Simulation summary

Within r²SCAN, InLa3Pd2RhSn2 in Amm2, #38 is found to have an intraband plasma frequency of 2.87 eV, a Fermi-surface rms average of vF of 3.36 ×10⁵ m/s, a product of electrical resistivity ρ and carrier mean free path λ of 22.1 ×10⁻¹⁶ Ω m², a minimum unscreened plasma frequency of 2.65 eV, a largest principal value of ωp of 3.13 eV and a resistivity–mean free path product along the best axis of 17.1 ×10⁻¹⁶ Ω m².